Simulation summary

## Hf2MoSb (P4/mmm)
r²SCAN results
antimony 5p occupation number per atom: 3.5
occupied Sb 5p band centre relative to E_F: -4.03 eV

## Sn₂Ga₂Ba₃ (Immm, orthorhombic)
r²SCAN results
tin 5s occupation number per atom: 1.5
occupied Sn 5s band centre relative to E_F: -7.08 eV
tin 5p occupation number per atom: 3.6
occupied Sn 5p band centre relative to E_F: -1.71 eV

## TiLaS₃ (Pnma, orthorhombic)
r²SCAN results
lanthanum 5d occupation number per atom: 1.8
lanthanum 4f occupation number per atom: 0.2
occupied La 4f band centre relative to the VBM: -2.70 eV
titanium 3d occupation number per atom: 2.7
occupied Ti 3d band centre relative to the VBM: -2.82 eV
sulfur 3p occupation number per atom: 4.6

## AlNi₇As₂Te₂ (I4/mmm, tetragonal)
r²SCAN results
arsenic 4p occupation number per atom: 3.7
occupied As 4p band centre relative to E_F: -3.81 eV
tellurium 5s occupation number per atom: 1.9
occupied Te 5s band centre relative to E_F: -12.05 eV
tellurium 5p occupation number per atom: 4.2
occupied Te 5p band centre relative to E_F: -4.12 eV